We ran LAK on r²SCAN geometries on Tl-doped 4H-SiC (P6₃mc, 1.3×10²¹ cm⁻³, 2.78% of C sites substituted) (periodic supercell, dopant charge state q = 0, h site next to 4 Si, undoped r2SCAN cell parameters, site point group 3m, SOC not included) (remark: not checked against measurements; another form is close in energy, and other methods may prefer it) and found that its Tl contribution to the conduction band minimum is 6.7 % and its spin splitting at the bottom of the conduction band (E_minority − E_majority) is 0.033 eV.